a (11$\bar{2}$0)-oriented ordered In$_{0.5}$Ga$_{0.5}$Sb surface (No. 156) (8.9-Å-thick slab) was studied in MACE-MPA-0 (machine-learned potential), where its surface energy σ equals 0.35 J/m^2.
ordered Lu$_{3}$Al$_{0.5}$Ga$_{0.5}$O$_{6}$ (No. 148) was studied in LDA, where its E$_{f}$ equals -3.67 eV atom⁻¹.
a (110)-oriented zincblende InP surface (4.2-Å-thick slab) was studied in PBE, where its valence band maximum below the vacuum level equals 5.41 eV. In experiments on it, the ionisation energy is 5.69 eV (zincblende, (110) face, 300 K, photoemission).
Within PBE, $\mathrm{Te_{Sb}}$ (site 2 of 5) in In$_{2}$Ga$_{4}$PSb$_{5}$ (No. 6) (1 of 10 replaced) is found to have an electronic density of states near the Fermi level (within about 0.4 eV) of 0.126 states/eV per atom.